compound; symmetry; functional; remark; hole eff. mass (directional harmonic avg.) [m0]
K2Mg2AsBi; P4mm; DFT-r2SCAN; doubtful; 0.531